Calculated properties

Task: estimate the GGA-PBEsol result for Pd substituting for Cu (next to 6 Co and 6 Cu) in Co3Cu5 (R-3m) (20% Pd).
Answer: D(E) averaged from about 0.4 eV below to about 0.4 eV above EF 0.874 states/eV per atom, spin polarisation near the Fermi level -60.31 %, total spin magnetic moment of the cell 5.372 μ_B and maximum site-projected spin moment 1.774 μ_B

Q: What does r²SCAN give for MnFe₄Co₂Ni (No. 139)?
A: The D(E) averaged from about 0.4 eV below to about 0.4 eV above EF is 0.635 states/eV per atom, the spin polarisation near the Fermi level is -46.20 % and the maximum site-projected spin moment is 3.002 μ_B.